Computed values

Task: estimate the DFT (PBEsol) result for C7 Hf5 Zr2 in No. 139 (-1% isotropic strain within the (001) plane).
Answer: strain perpendicular to the (001) plane 0.396 %

Task: estimate the DFT (PBEsol) result for Au1 Li1 O6 Ta2 in No. 146 (at the lattice parameters of LiAgTa2O6).
Answer: nearest-neighbor distance averaged over all atoms 1.994 Å and Au-site bond length averaged over the 3 nearest neighbours 2.263 Å

Task: estimate the GFN1-xTB (tight binding) result for ordered InAs0.25P0.75 in No. 215.
Answer: G_VRH 21.79 GPa, Young's modulus E in the Hill approximation 58.70 GPa, elastic stiffness coefficient c11 83.61 GPa, elastic stiffness coefficient c12 54.03 GPa, elastic stiffness coefficient c44 28.27 GPa and polycrystalline Poisson's ratio ν (Hill average) 0.347

Q: What does PBE+D3(BJ) give for Pt4 S1 Se4 Te3 in No. 156?
A: The formation enthalpy is -0.36 eV atom⁻¹.